Task: estimate the PBEsol result for orthorhombic ZnGa₂SnN₄ (Pmm2, No. 25).
Answer: calculated HOMO-LUMO gap 0.000 eV

Task: estimate the r2SCAN+rVV10 result for trigonal AcScTeO₆ (P312, No. 149).
Answer: heat of formation -2.79 eV per atom

Q: What does PBEsol give for tetragonal SrCaCr₂O₈ (I4̄m2, No. 119)?
A: The elastic constant C33 is 181.5 GPa, the elastic constant C44 is 27.73 GPa, the Poisson's ratio (Voigt–Reuss–Hill average) is 0.343, the longitudinal wave speed c_L in a polycrystal is 5.429 km s⁻¹, the isotropic aggregate V_S is 2.653 km s⁻¹ and the θ_D from elastic constants is 364.8 K.

Q: What does mBEEF give for a Mg-for-Sc substitution in trigonal ScIn₂N₃ (P3̄m1, No. 164) (1/4 substitution) (remark: doubtful)?
A: The total spin moment per cell is 0.250 Bohr magnetons and the maximum site-projected spin moment is 0.036 Bohr magnetons.

Q: What does HISS give for a neutral Ta antisite on the W site (next to 3 Mo, 4 Ta and 1 W) in trigonal Ta₃W₄Mo₂ (P3̄m1, No. 164) (supercell of 36 atoms)?
A: The electronic density of states near the Fermi level (within about 0.4 eV) is 0.462 states/eV per atom.

Q: What does PBEsol give for a neutral Pt vacancy defect (7-fold site) in monoclinic Ca₃Pt₇Zn₂ (C2/m, No. 12) (supercell size: 36 atoms, reference: pure elements)?
A: The defect formation enthalpy ΔH_f is 2.01 eV.

Task: estimate the r2SCAN+D4 result for the (11-20) surface of Cd2Zn3S2Se3 (R3m) (6.0 Å film).
Answer: E_vac − E_VBM 5.98 eV

Q: What does HISS+SOC give for the (100) surface plane of monoclinic YAgS₂ (C2/m, No. 12) (13.0 Å thick)?
A: The EA is 2.27 eV.

Task: estimate the r2SCAN result for hexagonal Sr₂Ag₃In₆ (P6̄2m, No. 189).
Answer: cell length a 8.510 Å, unit-cell parameter c 4.621 Å, crystal density 6.806 g/cc, mean nearest-neighbour (NN) spacing 2.890 Å and shortest nearest-neighbor distance 2.741 Å

Task: estimate the optB88-vdW result for a Cs-for-Rb substitution in hexagonal RbCdCO₃F (P6̄c2, No. 188) (1/6 substitution) (remark: doubtful: it includes the strain energy of another functional's geometry).
Answer: substitutional energy 0.04 eV

Q: What does PBEsol give for tetragonal Ti₂CrCo (P4/mmm, No. 123)?
A: The compression modulus is 189 GPa.

Task: estimate the LDA result for a sheet of W2S3Te (remark: doubtful).
Answer: E_vac − E_VBM 6.07 eV

Q: What does HSE06 give for the (101̄1) surface plane of trigonal ScAl₂Si₂ (P3̄m1, No. 164) (9.3 Å thick) (remark: doubtful: it includes the strain energy of another functional's geometry)?
A: The surface energy is 0.90 J/m2.

Task: estimate the PBEsol result for the (100) surface plane of orthorhombic Sc₂Pd₂Ga (Immm, No. 71) (4.3 Å thick).
Answer: work function Φ 4.16 eV

Q: What does EAM (force field) give for WFe2Al (P4/mmm)?
A: The compression modulus is 144 GPa.

Q: What does rev-vdW-DF2 give for monoclinic Sn₂PtSe₂S₄ (Cm, No. 8)?
A: The mean atomic volume is 22.6 Å³ per atom.

Task: estimate the r2SCAN result for the (100) surface plane of monoclinic NiCu₅ (C2/m, No. 12) (7.5 Å thick).
Answer: calculated VBM–CBM gap 0.00 eV

Task: estimate the HSE06+D3(BJ) result for orthorhombic ZrTaNbMoS₈ (Pmm2, No. 25).
Answer: calculated VBM–CBM gap 0.00 eV

Task: estimate the HSE06 result for 2H-ScCuO2 (P63/mmc).
Answer: calculated widest gap in the density of states around E_F 3.663 eV and calculated HOMO-LUMO gap 3.663 eV
Experiment gives ScCuO2 (phase not stated) an optical gap of 3.3 eV.

Task: estimate the r2SCAN+SOC result for the (010) surface plane of orthorhombic CaRhBi (Pnma, No. 62) (9.3 Å thick).
Answer: work function Φ 3.55 eV

Q: What does PBEsol give for a neutral Pt-on-Nb antisite in NbPt6Sn (P4/mmm) (32-atom cell, from the pure elements)?
A: The defect formation enthalpy ΔH_f is 1.85 eV.

Q: What does PBEsol give for a (101̄0) thin film of Y₂RhGa₃ (slab thickness of about 14 Å, indexed in the ordered cell, Ga atoms nearest the surface replaced with In)?
A: The work function Φ is 3.30 eV.

Q: What does SevenNet-0 (machine-learned potential) give for a Sr-for-La substitution (13-fold site) in tetragonal Mg₃La₄Y (P4/mmm, No. 123) (1/16 substitution)?
A: The substitutional energy is 0.40 eV.

Q: What does HISS+SOC give for the (010) surface of NiYb (Pnma) (5.8 Å film)?
A: The E_vac − E_VBM is 3.20 eV.

Q: What does HSE06 give for the (112̄0) surface plane of rhombohedral AuSn₂Sb (R3m, No. 160) (4.1 Å thick)?
A: The calculated VBM–CBM gap is 0.00 eV.

Task: estimate the r2SCAN+rVV10 result for the (100) surface of CsAlCl4 (Pnma) (11.6 Å film).
Answer: surface energy 0.19 J/m2

Task: estimate the HSE06 result for the (112̄0) surface plane of trigonal strontium metatantalate (P3̄1m, No. 162) (10.6 Å thick).
Answer: E_vac − E_VBM 8.67 eV

Q: What does r2SCAN give for HfTiCr6C4N4 (P-1)?
A: The crystal density is 7.450 g/cc, the mean nearest-neighbour (NN) spacing is 2.034 Å, the cell length a is 5.622 Å, the lattice constant b is 5.625 Å, the unit-cell parameter c is 5.907 Å and the avg. distance from Hf to its 6 NNs is 2.172 Å.

Q: What does r2SCAN give for MgCdSSe (P3m1)?
A: The calculated smallest valence-to-conduction band gap at the same k-point is 2.246 eV.

Task: estimate the r2SCAN result for tetragonal Ca₃PClI₂ (P4/mmm, No. 123).
Answer: m_e* 0.38 m₀

Q: What does PBEsol give for cubic ordered Ta₀.₂₅Nb₀.₇₅Ru₃ (Im3̄m, No. 229)?
A: The electronic density of states near the Fermi level (within about 0.4 eV) is 1.095 states/eV per atom, the Hill-averaged shear modulus G_H is 145.5 GPa, the VRH Young's modulus is 375.4 GPa, the maximum zone-centre vibrational frequency of the computational cell is 211.6 cm-1, the energy of mixing ΔE_mix (reference states: NbRu₃ and TaRu₃, both in space group Pm3̄m) is -0.422 meV per atom and the Poisson's ratio (Voigt–Reuss–Hill average) is 0.290.

Q: What does HSE06 give for tetragonal Pb₅SSe₃Te (I4mm, No. 107)?
A: The calculated VBM–CBM gap is 0.82 eV.